Formula	Space group	System	Functional	Remark	m$_e$* [m0]
Na3LuCl6	R-3	-	BLYP+D3	doubtful	2.09
MgCd$_2$ZnTe$_2$S$_2$	Cmm2	-	SCAN+rVV10	-	0.15
zinc diphosphide	Pna2$_1$	-	GGA-PBEsol	-	0.48
Sc$_4$Ga$_2$Ge$_3$O$_{15}$	Cc	-	GGA-PBEsol	-	0.46
Sr$_6$HfO$_8$	Fm-3m	-	TASK	-	0.67
Li2ZnSiS2Te2	C2	-	GGA-PBEsol	doubtful	0.31
GeI2	P63mc	sheet, 2 layers	r2SCAN+rVV10	-	0.23
BaMgY$_2$O$_5$	Immm	-	TPSS	-	0.70
CuBiSF2	Cmcm	-	r²SCAN	-	0.43
Mg2Ga2S5	P-3m1	sheet, 1 layer	rVV10	-	0.19
BaSr$_3$Hf$_2$Se$_8$	Pm	-	GGA-PBEsol	-	0.59
MgSc$_2$SnO$_6$	P-3m1	-	HSEsol	-	0.55